DFT results

According to HSE06 ΔSCF on r²SCAN geometries, the nearest metal to an H on metal at an O vacancy holding one H (charge +1) in amorphous 1:3:2 indium-gallium-zinc oxide (remark: not checked against measurements; a learned potential made the glass) has a Zn 2p ΔBE spread (1σ over the 4 selected sites that are Zn) of 0.15 eV.